Formula  Space group  System  Functional  Remark  Result
NH2NH_ad on the molybdenum (110) facet already bearing Cp ligands at a surface density of 1.7 nm⁻²  -  surface cell area 1.75 nm²  r2SCAN+rVV10//rev-vdW-DF2  the same calculation in rev-vdW-DF2 missed its lab check on clean surfaces  E_f (vs. NH3(g), H2(g)) -0.11 eV
gas-phase reaction BH2(OiPr) → BH + iPrOH  -  -  transition-state theory on PBE0-D3(BJ)  not checked against measurements; the saddle lies below the separated products  log10 of the high-pressure-limit unimolecular rate constant k∞ in s⁻¹ at 200 °C -39.1; log10 of the high-pressure-limit unimolecular rate constant k∞ in s⁻¹ at 300 °C -29.1; log10 of the high-pressure-limit unimolecular rate constant k∞ in s⁻¹ at 400 °C -22.1
nickel disilicide  Fm-3m  ideal stoichiometry  r2SCAN + transition-state theory with r2SCAN vibrations  this method missed its lab check on diffusion in compounds; which defect holds an off-stoichiometry is unsure; leaves out a mechanism that could be faster  diffusion activation energy Q of Ni for net transport, not tracer diffusion, at 300 °C 2.90 eV; log₁₀(D / cm² s⁻¹) for net Ni transport at 100 °C (non-tracer) -38.6; log₁₀(D / cm² s⁻¹) for net Ni transport at 300 °C (non-tracer) -25.0; log₁₀(D / cm² s⁻¹) for net Ni transport at 400 °C (non-tracer) -21.2; pre-exponential factor of the net-transport (not tracer) diffusion coefficient of Ni 3 cm²/s; activation volume for net-transport (non-tracer) diffusion of Ni 0.73 atomic volumes
monoclinic P21/c Hf0.5Zr0.5O2  -  in-plane lattice fixed to the polar phase's (001) plane at -2% biaxial strain, most stable orientation of this phase, one Hf16Zr16O64 special quasirandom structure  r2SCAN+rVV10  -  mean qB(Hf) 2.71 e; mean qB(Zr) 2.68 e; mean qB(O) -1.35 e
ion-pair dissociation of gaseous LuCl into Lu⁺ and Cl⁻ by electron impact  -  -  r2SCAN-D4//ωB97X-D3(BJ)  not checked against measurements  0 K thermochemical limit for the reaction 7.80 eV
formation of the SnI⁺/I⁻ ion pair in electron collisions with free SnI2 molecules  -  -  CCSD(T)//ωB97X-D3(BJ)  not checked against measurements  0 K thermochemical limit for the reaction 6.60 eV
gas-phase reaction SiCl3(Me-amd) → SiCl2(Me-amd) + Cl  -  Me-amd: N,N'-dimethylacetamidinato  a collision-limit estimate on ωB97M-V//PBE0-D3(BJ)  not checked against measurements  upper-limit estimate of log10(k∞ / s⁻¹) at T = 200 °C -32.7; upper-limit estimate of log10(k∞ / s⁻¹) at T = 300 °C -23.9; upper-limit estimate of log10(k∞ / s⁻¹) at T = 400 °C -17.8
the gas-phase dissociative electron attachment e⁻ + WCp2H2 → WCpH2 + Cp⁻  -  -  ωB97M-V//ωB97X-D3(BJ)  not checked against measurements; a ground state's spin is unsure  0 K thermochemical limit for the reaction 3.59 eV